| formula | space group | system | theory | remark | result |
|---|---|---|---|---|---|
| MnPdTe4 (010) | C2/m, no. 12 | film thickness 4.0 Å | PBEsol | - | specific surface energy 0.56 J m-2 |
| WInO4 | P21/c, no. 14 | - | BLYP | - | electronic DOS in a window of about ±0.4 eV centered on the Fermi energy 0.398 states/eV per atom |
| SrAg2Te2 (10-11) | P-3m1, no. 164 | film thickness 14.2 Å | LDA | - | electron affinity 3.33 eV |
| ScTa2Al4 | I4/mmm, no. 139 | substitutional tungsten on the scandium site, 1 out of 4 | r²SCAN+rVV10 | - | electronic DOS in a window of about ±0.4 eV centered on the Fermi energy 0.414 states/eV per atom |
| In5GaS8 | I-4, no. 82 | neutral sulfur vacancy defect (next to 1 Ga and 3 In), 28-atom supercell, referenced to the pure elements | HSE06 | doubtful: it includes the strain energy of another functional's geometry | formation energy E_f 1.29 eV |
| IrNiCu2Ag3 | Cm, no. 8 | - | vdW-DF-C09 | - | electronic DOS in a window of about ±0.4 eV centered on the Fermi energy 0.794 states/eV per atom |
| La2CdZnSb2O2 | P-4m2, no. 115 | - | HSE12s | - | theoretical VBM–CBM gap 1.04 eV |
| Li2CrF6 | P42/mnm, no. 136 | substitutional zinc on the lithium site, 1 out of 8 | r2SCAN | - | lattice constant a 4.580 Å; unit-cell parameter c 8.884 Å; avg. dopant–NN distance (6 neighbors) 2.017 Å; volume change per atom 1.655 % |
| Mn2AlO6 | - | (10-10)-oriented film, ca. 8 Å thick, in the ordered crystal's own setting, outermost Mn sites occupied by Fe | PBEsol | - | workfunction 6.31 eV |
| RuIr2NiAl4 | P4mm | (110) surface, 8.4 Å film | r²SCAN+rVV10 | - | workfunction 5.00 eV |
| InAu2Sb (110) | P4/mmm, no. 123 | film thickness 8.4 Å | HSE06 | doubtful | electronic DOS in a window of about ±0.2 eV centered on the Fermi energy 0.299 states/eV per atom |
| TaCuGe2 | P4/nmm, no. 129 | neutral tantalum vacancy defect, 32-atom supercell, referenced to the pure elements | MACE-MPA-0 (machine-learned potential) | - | formation energy E_f 1.41 eV |